crystal	space group	theory	lattice contribution to the thermal conductivity at 300 K, maximum over all directions (Boltzmann transport, HSE06) [W/m-K]
triclinic In<sub>2</sub>Zn<sub>3</sub>CdAg<sub>2</sub>S<sub>8</sub>	P1	HSE06	4.28